compound; space group; system; method; remark; result
thallium(III) fluoride (TlF3); Pnma; (0 1 0) surface, 10.6 Å thin film; HSEsol; -; ionization potential 11.12 eV
TiZr2S3Se3; -; Sc_Zr (next to 3 S and 3 Se) in a sheet, on 1 of 6 sublattice sites; HSE06; doubtful: it includes the strain energy of another functional's geometry; substitution energy 0.60 eV
rock salt neptunium monosulfide; -; (0 0 1) surface, 13.5 Å thin film; PBEsol+D4; -; "density of states within about 0.2 eV of the Fermi level 3.195 states/eV per atom; spin polarisation near the Fermi level 85.54 %; largest spin moment on one atom 3.378 μB"
Au3Ba6Sb2As; Immm; -; r2SCAN+D4; -; formation energy -1.11 eV/atom
NiPdCo2; P-6m2; neutral Ni_Pd, simulation box of 36 atoms; r²SCAN; -; "mean outward shift of the defect site's first shell of neighbours -0.036 Å; largest shift of a host atom 0.045 Å"
InAgLaMg; F-43m; -; PET-MAD-S 1.6 (machine-learned potential); -; bulk modulus 54 GPa
WNb2SiGe; Pmc2_1; -; PBEsol; -; volume 15.5 Å³/atom
ordered In0.5Ga0.375Al0.125P; Cm; neutral V_P (next to 1 Al and 3 In), 32-atom supercell, referenced to the pure elements; PBEsol; doubtful; formation energy 2.44 eV